Computed values

We ran PBE+D3(BJ) on a (11-20) slab of Li4Ag2PbBi (space group #160) (4.7 Å film) (remark: doubtful: it includes the strain energy of another functional's geometry) and found that its surface formation energy is 0.9 J/m^2.

When the (10-10) surface of PtNiTe2 (space group P-3m1) (3.6 Å film) is calculated with DFT-PBE, the surface formation energy is 0.3 J/m^2.

When a (110) slab of SnSeS (space group #74) (5.3 Å film) is calculated with DFT-r2SCAN, the surface formation energy is 0.3 J/m^2.

We ran DFT-PBEsol on a (100) slab of IrCuAl4 (space group #97) (9.0 Å film) and found that its surface formation energy is 1.7 J/m^2.

When a (110) slab of Hf5C2N3 (space group #139) (9.1 Å film) is calculated with DFT-PBE (remark: doubtful: it includes the strain energy of another functional's geometry), the surface formation energy is 1.6 J/m^2.

We ran optB88-vdW on the (010) surface of Ti6CN5 (space group C2/m) (4.5 Å film) (remark: doubtful: it includes the strain energy of another functional's geometry) and found that its surface formation energy is 3.2 J/m^2.

When a (10-10) slab of moncheite (PtTe2) (14.0 Å film) is calculated with DFT-PBE, the surface formation energy is 0.5 J/m^2.

We ran PET-OMAD-S (machine-learned potential) on the (010) surface of C54 TiSi2 (space group Fddd) (10.2 Å film) and found that its surface formation energy is 2.2 J/m^2.